Computed values

Q: What does PW91 give for B4 zinc(II) oxide (+1% [1-100] uniaxial strain)?
A: The lowest optical phonon frequency at Γ (imaginary shown as negative) is 103.0 cm⁻¹.

Task: estimate the DFT (PBEsol) result for CrC (chromium monocarbide) (P-6m2) (using the WC cell parameters).
Answer: C13 7.79 GPa, C33 348.0 GPa, C44 120.9 GPa, maximum site-projected spin moment 0.000 μ_B, Drude plasma energy ħω_p averaged over directions 3.194 eV and in-plane Drude plasma frequency 2.848 eV